[r2SCAN+U] RbMnCl₂F in P4/mmm: hole mass (in the ab plane) = 7.8 m_e, hole mass (along c) = 2.5 m_e
[r2SCAN] RbZn(HSeO₃)₂Br in P2/c: hole mass (at 3° from c) = 2.2 m_e, hole mass (at 3° from the normal to the bc plane) = 2.8 m_e, hole mass (along b) = 4.9 m_e
[r2SCAN] Ca5Ge2P6 in Pbam: hole mass (along c) = 0.20 m_e, hole mass (along b) = 1.7 m_e, hole mass (along a) = 12 m_e
[r2SCAN+U] NiH2F6 in C2/c: hole mass (along b) = 16 m_e, hole mass (at 9° from a) = 18 m_e, hole mass (at 9° from the normal to the ab plane) = 36 m_e
[r2SCAN+rVV10] Cs₃YSc₂Se₆ in C2/m: hole mass (along a) = 0.50 m_e, hole mass (along b) = 0.50 m_e, hole mass (normal to the ab plane) = 4.5 m_e
[r2SCAN+U] K3Mn2F7 in I4/mmm: hole mass (in the ab plane) = 28 m_e
[r2SCAN+U] LaCe₂O₄I in P4/mmm: hole mass (in the ab plane) = 4.3 m_e
[r2SCAN] orthorhombic perovskite SrPuO₃: hole mass (along a) = 2.1 m_e, hole mass (along c) = 2.5 m_e, hole mass (along b) = 6.8 m_e
[r2SCAN+rVV10] C₆H₆N₄S₂ in P2₁/c: hole mass (along a) = 2.8 m_e, hole mass (along b) = 4.7 m_e, hole mass (normal to the ab plane) = 4.8 m_e
[r2SCAN] Pb₂RuF₈ in C2/m: hole mass (at 25° from [101]) = 3.3 m_e, hole mass (along b) = 6.7 m_e, hole mass (at 18° from [10−1]) = 50 m_e
[r2SCAN+rVV10] LiSr₂YTe₄ in P2/m: hole mass (at 4° from the normal to the bc plane) = 0.64 m_e, hole mass (along b) = 0.68 m_e, hole mass (at 4° from c) = 0.91 m_e
[r2SCAN+U] BiZnCrO₅ in P2₁/c: hole mass (at 5° from [10−1]) = 3.0 m_e, hole mass (along b) = 9.0 m_e, hole mass (at 20° from [101]) = 9.8 m_e
[r2SCAN+U] NiFeO₃ in R3: hole mass (in the ab plane) = 4.1 m_e, hole mass (along c) = 3.6 m_e
[r2SCAN] AgCrSe2 in R-3m: hole mass (in the ab plane) = 0.40 m_e, hole mass (along c) = 0.94 m_e
[r2SCAN+rVV10] CsCaYBr₆ in P3̄1c: hole mass (in the ab plane) = 4.7 m_e, hole mass (along c) = 10 m_e
[r2SCAN] RbPtO₂ in Cmcm: hole mass (along c) = 0.50 m_e
[r2SCAN] Li₂Sr₄Si₄ON₈ in P4/mnc: hole mass (in the ab plane) = 2.4 m_e, hole mass (along c) = 0.58 m_e
[r2SCAN+rVV10] C₁₃H₁₃N₅O₆ in P1̄: hole mass (at 2° from b) = 1.9 m_e, hole mass (at 11° from c) = 39 m_e
[r2SCAN] Cs₃Rb₂PuO₆ in C2/m: hole mass (at 11° from [101]) = 1.8 m_e, hole mass (along b) = 3.6 m_e, hole mass (at 11° from [10−1]) = 4.5 m_e
[r2SCAN+rVV10] C₁₂H₁₀FN₃O in P2₁: hole mass (along b) = 2.4 m_e, hole mass (at 4° from c) = 7.9 m_e, hole mass (at 4° from the normal to the bc plane) = 16 m_e
[r2SCAN+rVV10] C₁₁H₈N₄ in P2₁/m: hole mass (along b) = 2.4 m_e, hole mass (at 32° from the normal to the bc plane) = 4.7 m_e, hole mass (at 10° from [10−1]) = 7.0 m_e
[r2SCAN+rVV10] K2TlInSe4 in I-4: hole mass (in the ab plane) = 1.1 m_e, hole mass (along c) = 0.35 m_e
[r2SCAN] LaH2At in Pmmn: hole mass (along a) = 0.33 m_e, hole mass (along b) = 1.1 m_e, hole mass (along c) = 2.3 m_e
[r2SCAN] Ca₃PuN₄ in P2/c: hole mass (along c) = 8.3 m_e
[r2SCAN] Li₄RuIrO₆ in C2: hole mass (along a) = 2.3 m_e, hole mass (along b) = 2.8 m_e
[r2SCAN+rVV10] C₄H₇BF₂N₂O₂ in P2₁/c: hole mass (at 3° from a) = 9.4 m_e, hole mass (at 3° from the normal to the ab plane) = 37 m_e
[r2SCAN] La₂HfO₅ in Cmcm: hole mass (along c) = 1.7 m_e, hole mass (along a) = 3.3 m_e, hole mass (along b) = 4.8 m_e
[r2SCAN+rVV10] Rb₃Re₂OBr₁₀ in I4/mmm: hole mass (in the ab plane) = 13 m_e, hole mass (along c) = 6.8 m_e
[r2SCAN+rVV10] Na₂PuSnCl₈ in P2/m: hole mass (along [101]) = 0.56 m_e, hole mass (along b) = 5.8 m_e
[r2SCAN] Sc2O2(SeO3) in P21/c: hole mass (along b) = 4.1 m_e, hole mass (along c) = 7.5 m_e, hole mass (normal to the bc plane) = 11 m_e
[r2SCAN] CsTlSc₂S₄ in P6̄m2: hole mass (in the ab plane) = 1.6 m_e, hole mass (along c) = 0.39 m_e
[r2SCAN] NaInW2O8 in P2/c: hole mass (normal to the ab plane) = 2.0 m_e, hole mass (along b) = 8.1 m_e, hole mass (along a) = 23 m_e